Computed values

Compound & System & Functional & Remark & Core-level N 1s binding-energy shift (relative to N bonded to 2 C and Hf in gaseous Hf(NEt2)4) [eV] \\
\hline
amorphous SiO$_{2}$ surface at a coverage of 4.1 OH per nm² & N atom (in C16H41HfN4; bonded to 2 C and Hf; N-C 1.45 to 1.46 Å, N-Hf 2.08 Å; one of 2 alike) of reacted Hf(NEt2)4 (turned into C16H41HfN4 (with H from the slab, on O)), adsorbed at a surface density of 0.34 × 10¹⁴ per cm² & HSE06 ΔSCF on r²SCAN+rVV10 geometries & not checked against measurements; one small patch, and a learned potential made the glass; the surface is metastable, as it has a lower form; other products may be lower & -0.14 \\